DFT results

| crystal | functional | remark | result |
|---|---|---|---|
| Pd/graphene (single adatom) | r2SCAN+rVV10 | - | distance to the nearest C atom (at the easiest hop's saddle) 2.07 Å; height above the clean surface's outermost atom (at the easiest hop's saddle) 2.17 Å; Bader charge (at the easiest hop's saddle) 0.19 e; magnitude of its Hirshfeld spin moment (at the easiest hop's saddle) 0.00 μB |
| a single Rh adatom on Rh(111) with a quarter monolayer of C | PBEsol | the added element's arrangement is assumed | distance to the nearest C atom (at its lowest site) 1.89 Å; height above the clean surface's outermost atom (at its lowest site) 1.12 Å; Bader charge (at its lowest site) 0.34 e; magnitude of its Hirshfeld spin moment (at its lowest site) 0.00 μB |